According to GGA-PBEsol, Ti2NbC [C2/m] has a density of states within about 0.2 eV of the Fermi energy of 0.832 states/eV per atom, an average Fermi velocity of 3.147 10⁵ m/s, a G_Hill of 63.93 GPa, a Hill-averaged Young's modulus of 169.2 GPa, a direction-averaged ωp of 4.386 eV and a direction-averaged ρλ of 10.07 10⁻¹⁶ Ω m².